{"formula": "Y5Pd4In", "sg": "P4/mmm, #123", "xc": "PBEsol", "V/N [Å3/atom]": 21.7}
{"formula": "Sc4Cu3Ag3", "sg": "Amm2, #38", "xc": "HSE06", "V/N [Å3/atom]": 17.9}
{"formula": "Au5Ag6Cu", "sg": "Immm", "xc": "PET-OMat-S (machine-learned potential)", "V/N [Å3/atom]": 17.4}
{"formula": "Ba2AlGa3Se8", "sg": "Pm, #6", "xc": "r2SCAN", "V/N [Å3/atom]": 29.4}
{"formula": "Rb4Al2InGa3", "sg": "Cm, #8", "xc": "HSE06", "V/N [Å3/atom]": 32.1}
{"formula": "VCr", "sg": "Fd-3m, #227", "xc": "r2SCAN", "V/N [Å3/atom]": 12.1}
{"formula": "Ti3Co3NiPtAl2", "sg": "Cm", "xc": "PBEsol", "V/N [Å3/atom]": 12.9}
{"formula": "Be2SnSiSb4", "sg": "I-4", "xc": "MS1", "V/N [Å3/atom]": 26.4}
{"formula": "Co2AgSn4", "sg": "R-3m, #166", "xc": "r2SCAN", "V/N [Å3/atom]": 19.5}
{"formula": "Mg3InLa2PtLi", "sg": "Cm, #8", "xc": "MACE-MPA-0 (machine-learned potential)", "V/N [Å3/atom]": 24.4}
{"formula": "Zr4IrRh2Co", "sg": "Pm, #6", "xc": "PBEsol", "V/N [Å3/atom]": 17.3}
{"formula": "full-Heusler TiMn2Al", "xc": "PET-OMat-S (machine-learned potential)", "V/N [Å3/atom]": 13.1}
{"formula": "TiNb2Ni3Cu3Al3", "sg": "Imm2", "xc": "r2SCAN+rVV10", "V/N [Å3/atom]": 13.2}
{"formula": "Ta8Pt", "sg": "Fmmm, #69", "xc": "EAM (force field)", "V/N [Å3/atom]": 17.9}
{"formula": "V2Pt", "sg": "I4/mmm, #139", "xc": "r2SCAN", "V/N [Å3/atom]": 14.0}
{"formula": "Ti5Nb2", "sg": "C2/c, #15", "xc": "MACE-MPA-0 (machine-learned potential)", "V/N [Å3/atom]": 17.5}